## (010)-oriented Fr₄RbBr₅ surface (space group Immm), slab thickness = 10.9 Å
sX-LDA results
computed smallest direct gap: 4.504 eV

## In2S2Se (space group C2/c), (001) surface, 14.9 Å film
PBEsol results
electron affinity: 5.6 eV

## chalcopyrite BeCN₂
PBEsol results
hole mass (harmonic mean over directions): 0.584 m_e

## ZrCo₄Au (space group F4̄3m)
HSE12 results
density of states within about 0.4 eV of the Fermi level: 0.210 states/eV per atom
spin polarisation near the Fermi level: 25.84 %
largest spin moment on one atom: 2.041 μB

## NiGa₂Al (space group P2₁/m), neutral aluminum vacancy defect, calculated in a cell of 24 atoms
PBEsol results
mean outward shift of the defect site's first shell of neighbours: 0.185 Å
largest shift of a host atom: 0.250 Å

## Ti₉In₃O₂ (space group P3̄m1)
PBEsol results
density of states within about 0.4 eV of the Fermi level: 1.071 states/eV per atom

## BaMg₆Zn₄ (space group P6̄m2), indium-on-zinc substitution (8-fold site), substituted fraction x = 1/12
rVV10 results
density of states within about 0.4 eV of the Fermi level: 0.404 states/eV per atom

## N₂S₃Cl₂ (space group P2₁), 2D form, 3-layer stack
TASK results
computed band gap: 2.0 eV